- Mo(110)/zircon-type HfSiO₄(100) interface: r2SCAN+rVV10 (remark: this method failed a lab check: a work of adhesion's change between two substrates) work of separation 1.26 J/m², work of adhesion (at most twice the metal's surface energy) 1.26 J/m², contact angle 129 degrees
- cubic CaTe(100) on ferroelectric orthorhombic ZrO₂(100): r2SCAN+rVV10 work of separation 0.632 J/m², shortest distance across 2.33 Å, interface dipole -0.433 eV
- tetragonal Zr₂Si(001) on cubic KBr(100): r2SCAN+rVV10 (remark: this method failed a lab check: work of separation) work of separation 0.527 J/m²
- Fm-3m KCl(110) on Cmce BaSiN2(010): r2SCAN+rVV10 work of separation 0.410 J/m², shortest distance across 2.85 Å, interface dipole 0.741 eV
- hexagonal AlN(10-10) on tetragonal HfO₂(001), lattice match 4: r2SCAN+rVV10 work of separation 2.49 J/m², shortest distance across 1.77 Å, interface dipole -0.598 eV
- orthorhombic CaTiO₃(010) on cubic GaP(100), lattice match 2: r2SCAN+rVV10 work of separation 1.36 J/m², shortest distance across 1.87 Å, interface dipole -0.324 eV
- Fm-3m Cu(111) on Pm-3m PrHg(110): r2SCAN+rVV10 work of separation 2.46 J/m², shortest distance across 2.62 Å, contact potential 1.50 eV
- hexagonal GaN(11-20) on cubic ZnS(110), lattice match 2: r2SCAN+rVV10 work of separation 0.699 J/m², shortest distance across 1.98 Å, interface dipole -0.649 eV
- I41/amd LuVO4(100) on P42/mnm SnO2(110): r2SCAN+rVV10 work of separation 1.60 J/m², shortest distance across 1.79 Å, interface dipole -0.609 eV
- hcp Lu(10-10) on cubic LiCl(100): r2SCAN+rVV10 (remark: this method failed a lab check: work of separation) work of separation 0.561 J/m²
- fcc Au(111) on trigonal CaI₂(0001): r2SCAN+rVV10 (remark: this method failed a lab check: work of separation) work of separation 0.357 J/m²
- bilayer ZrTeSe4: r2SCAN+rVV10 (remark: this method failed a lab check: work of separation) work of separation 0.276 J/m²
- fcc Au(111) on bcc W(110), lattice match 4: r2SCAN+rVV10 work of separation 3.99 J/m², shortest distance across 2.74 Å, contact potential 0.156 eV
- P63/mmc Ti2GaN(0001) on P63/mmc BN(0001): r2SCAN+rVV10 (remark: this method failed a lab check: work of separation) work of separation 0.933 J/m²
- antifluorite K₂Te(111) on hexagonal Na₃P(10-10): r2SCAN+rVV10 work of separation 0.285 J/m², shortest distance across 3.05 Å, interface dipole -0.362 eV
- hexagonal Hf₅Ge₃(0001) on hexagonal AlN(10-10): r2SCAN+rVV10 (remark: this method failed a lab check: work of separation) work of separation 2.52 J/m²